Computed values

Formula, Symmetry, Case, Theory, Remark, Result, experiment
InAl4P5, Cm, -, r2SCAN meta-GGA, -, cell parameter a 13.03 Å; unit-cell parameter b 3.929 Å; cell parameter along the c axis 9.631 Å, -
InNi4Zr, F-43m, "Sn_In, 12.5% Sn", r2SCAN meta-GGA, -, electronic DOS in a window of about ±0.4 eV centered on the Fermi energy 0.807 states/eV per atom, -
Mg2C3 (magnesium sesquicarbide), C2/m, "Zn_Mg, 1 in 24", DFT (PBEsol), -, calculated maximum bandgap in the neighbourhood of the Fermi energy 1.609 eV; calculated highest occupied to lowest unoccupied eigenvalue gap 1.609 eV, -
Nb3B4, Immm, "(100) facet, 7.8 Å film", r2SCAN meta-GGA, -, surface energy 3.3 J/m2, -
LiH2AsOF6, Imma, "v_H^{0}, 44-atom cell", DD-RSH-CAM, "doubtful: differences from other cells or methods may come from unequal k-meshes, smearings or other settings", maximum local spin moment 0.427 Bohr magnetons, -
Ni2Zr2GeSb, Fdd2, "Ta_Zr, 1 in 8", r²SCAN+rVV10+SOC, -, electronic DOS in a window of about ±0.4 eV centered on the Fermi energy 0.446 states/eV per atom, -
HfYGe, P4/nmm, -, r2SCAN meta-GGA, -, cell parameter a 4.175 Å; cell parameter along the c axis 7.852 Å, -
Al6FeGe2, P-62m, "(10-10) facet, 17.5 Å film", r²SCAN+rVV10, -, work function Φ 4.0 eV, -
CoGe (cobalt monogermanide), Pnma, "(001) facet, 6.0 Å film", HISS, -, electronic DOS in a window of about ±0.2 eV centered on the Fermi energy 0.272 states/eV per atom, -
CuLaO3, P2_1/c, "(001) facet, 12.5 Å film", DFT (PBEsol), -, valence band maximum below the vacuum level 4.9 eV, -
LaYSc2O6, Pmn21, "(010) surface, 11.5 Å film", HISS+SOC, -, calculated minimum direct band gap 5.423 eV, -
YNiAl3, Pnma, "(001) surface, 5.3 Å film", r2SCAN meta-GGA, -, calculated band gap 0.0 eV, -
CaLa4Au5, P4/mmm, -, r2SCAN meta-GGA, -, cell parameter a 3.744 Å; cell parameter along the c axis 18.77 Å; crystal density 9.977 g/cc; mean NN distance 3.234 Å; min. internuclear distance 3.213 Å, -
Zn2Ag3Mg3, Immm, "(100) facet, 6.7 Å film", r2SCAN meta-GGA, -, surface energy 1.0 J/m2, -
PdNiZn5, P4/mmm, "neutral Ni-on-Zn antisite (14-fold site), 28-atom cell, from the pure elements", r²SCAN+rVV10, -, defect formation energy -0.3 eV, -
NiPt5Fe6, Immm, "(001) facet, 16.9 Å film", r2SCAN meta-GGA, -, surface energy 2.2 J/m2, -
GaIn4N5, R3m, "v_N^{0} (site 3 of 5), 30-atom cell", HSE06 hybrid DFT, -, calculated highest occupied to lowest unoccupied eigenvalue gap 0.000 eV, -
In5N2AsSb2, Cm, "(010) facet, 4.0 Å film", HSE06 hybrid DFT, -, calculated band gap 2.1 eV, -
LaAgZn2, Pnma, "(001) surface, 10.2 Å film", r2SCAN meta-GGA, -, work function Φ 2.7 eV, -
Ge2SbSe3, P-1, "Sb_i^{0}, 36-atom cell", r2SCAN meta-GGA, -, electronic DOS in a window of about ±0.4 eV centered on the Fermi energy 0.161 states/eV per atom, -
HfCaSiO5, C2/c, "Lu_Ca, 25% Lu", DFT (PBEsol), doubtful, total magnetic moment per cell 0.259 Bohr magnetons; maximum local spin moment 0.021 Bohr magnetons, -
FeMnBaP2, -, "(100) slab, about 8 Å thick, with V for the outermost Mn", r2SCAN meta-GGA, -, electronic DOS in a window of about ±0.2 eV centered on the Fermi energy 0.435 states/eV per atom; electron spin polarization in an energy window around EF -10.91 %; maximum local spin moment 2.855 Bohr magnetons, -
CaLa3Se4, Pm-3m, "neutral La-on-Ca antisite, 32-atom cell, from the pure elements", r²SCAN+D3(BJ)-ATM, doubtful: it includes the strain energy of another functional's geometry, defect formation energy -0.2 eV, -
ZnCdMgS3, C2, "Al_Cd, 1 in 5", r2SCAN meta-GGA, -, cell parameter a 5.640 Å; unit-cell parameter b 16.87 Å; cell parameter along the c axis 3.999 Å; mean distance between the dopant and its 4 nearest neighbours 2.288 Å; volumetric strain based on volume per atom -0.266 %, -
Yb4Rh7Sb6, Im-3m, "Pb substituting for Sb, 1 in 24", r2SCAN meta-GGA, -, ΔE_sub 1.0 eV, -
gallium antimonide-I, -, "Ta_Ga, 3.7% Ta", PBE0, "doubtful: the k-mesh, or the interpolation on it, may be too coarse", calculated maximum bandgap in the neighbourhood of the Fermi energy 1.403 eV; calculated highest occupied to lowest unoccupied eigenvalue gap 1.403 eV, "undoped GaSb (ZnS type, F-43m): band gap = 0.7 eV (298 K)"
Sn2RhNiLa, P4/nmm, "(100) facet, 8.8 Å film", DFT (PBEsol), -, electronic DOS in a window of about ±0.2 eV centered on the Fermi energy 0.722 states/eV per atom, -
Ga6InAsSb6, Cm, "v_Ga^{0} (site 2 of 6), 42-atom cell, from the pure elements", SCAN+rVV10, doubtful: it includes the strain energy of another functional's geometry, defect formation energy 2.4 eV, -
TlCaBr3, P2_1/m, "two-dimensional (2D) nanosheet, 1 layer", rVV10, -, calculated band gap 3.6 eV, -
CuAu4Pd3, C2/m, "v_Au^{0} (next to 4 Au, 3 Cu and 5 Pd), 32-atom cell, from the pure elements", r²SCAN+SOC, doubtful: it includes the strain energy of another functional's geometry, defect formation energy 1.4 eV, -
AgAlO2 (silver aluminum oxide), I-42d, "(110) facet, 5.2 Å film", r2SCAN meta-GGA, -, surface energy 1.5 J/m2, -
HgBaKSb, F-43m, "(110) facet, 5.8 Å film", r²SCAN+rVV10, -, valence band maximum below the vacuum level 3.0 eV, -